FeBe5 (F-43m); r2SCAN meta-GGA; electrons outside the atoms per formula unit: 5.04
hexagonal Pt3Ho5 (P63/mcm, no. 193); r2SCAN meta-GGA; electrons outside the atoms per formula unit: 0.12
cubic Ni6Ce3Si2 (Im-3m, no. 229); r2SCAN meta-GGA; electrons outside the atoms per formula unit: 0.03
tetragonal Pt2Ti2Mg (P4/mbm, no. 127); r2SCAN meta-GGA; electrons outside the atoms per formula unit: 0.03